Computed values

r2SCAN meta-GGA predicts that S at the (10-13)[1-210] symmetric tilt grain boundary in hcp Ru (substituting for Ru, 1.5 solute atoms per nm²) has a min. S-Ru interatomic distance, d_min of 2.36 Å, a Bader charge qB of the S impurity of -0.60 e and a Δδn (normal expansion, relative to clean GB) of -0.03 Å.